First-principles data

Calculations on an adsorbed Sn 5-mer on O-modified Ru(0001) (2×2 adlayer, θ = 1/4, hcp threefold sites) (most stable cluster geometry obtained, surface reaction not included) with RPBE (remark: the same calculation in r2SCAN+rVV10 missed its lab check) yield a per-atom dissociation energy of the supported cluster into isolated adatoms of -0.06 eV, a reaction energy for cluster(N) → cluster(N−1) + isolated adatom, all adsorbed of 0.06 eV, a cohesive energy per atom of the adsorbed cluster, including its bonding to the surface, vs. free atoms (positive = bound) of 3.40 eV and an energy required to break up into separate 3- and 2-atom clusters on the surface of -0.11 eV.
Calculations on an As-on-Si substitution in zinc-blende SiC (defect charge of +1) with r2SCAN + T-matrix (remark: not checked against measurements; the defect's scattering is probably a little low; a weak resonance can come from the cell's size) yield a frequency of resonant phonon scattering of 6.5 THz.
With ωB97X-D3(BJ), we obtain for the gas-phase oxidative addition Ir(MeCp) + HCl → IrH(MeCp)Cl a net atomic charge of Ir in the product from Hirshfeld population analysis of 0.13 e.
Calculations on gaseous GeHMeCl (name: chlorohydrido(methyl)germanium) with binary-encounter-Bethe (BEB) theory on Hartree-Fock orbitals with an ωB97M-V threshold (remark: not checked against measurements) yield a total electron impact ionisation cross-section at 70 eV of 9.95 Å², a total electron impact ionisation cross-section at 100 eV of 9.41 Å², a total electron impact ionisation cross-section at 200 eV of 7.14 Å², a total electron impact ionisation cross-section at 500 eV of 4.04 Å² and a total electron impact ionisation cross-section at 1000 eV of 2.41 Å².
With PBEsol, we obtain for Al in an interstitial position in β-Si3N4 (defect charge of +3) an on-site force constant of Al along the softest direction of 4.4 eV/Å², an intermediate principal value of the onsite force-constant tensor Φii of the aluminum atom of 6.6 eV/Å² and an on-site force constant of Al along the stiffest direction of 6.6 eV/Å².
With r2SCAN+rVV10, we obtain for the etch step (*O)3Si(CH3) + HCl(g) → (*O)2SiCl(CH3) + *OH (HCl breaking the Si-O back bond) on single-silanol-terminated (101) surface of α-cristobalite SiO2 with a hydroxyl density of 4.9 nm⁻² (1.63 nm² slab model) (remark: charges from the smooth valence density) a summed Bader partial charge of the atoms supplied by the gas (transition state) of -0.03 e and a sum of the Bader charges of the atoms from the gas phase (products adsorbed) of -0.10 e.
Calculations on the gas-phase ion-pair formation e⁻ + SiHFClBr → SiHFCl⁺ + Br⁻ + e⁻ with r2SCAN-D4//ωB97X-D3(BJ) (remark: not checked against measurements) yield a reaction threshold energy from thermochemistry at 0 K of 8.89 eV.
Calculations on a substitutional Te atom in C [#227] (spin-1/2 defect with net charge -1, Te in an off-center position) with PBEsol (remark: from a small supercell, whose images affect the defect strongly) yield an interatomic distance between Te and the closest of the carbon atoms neighboring it or its unrelaxed position of 1.98 Å, a radial force constant for the shortest Te–C contact (counting C atoms neighbouring Te or its unrelaxed site) of 20.3 eV/Å², a 2nd shortest Te–C distance, counting neighbors of Te and of its unrelaxed position of 2.01 Å, a longitudinal force constant between Te and the 2nd nearest of the C atoms neighboring it or its starting site of 15.8 eV/Å², a Te–C distance (3rd to 4th nearest C among the neighbors of Te and of its initial site) of 2.01 Å and a radial force constant for the 3rd to 4th shortest Te–C contacts (counting C atoms neighbouring Te or its unrelaxed site) of 17.4 eV/Å².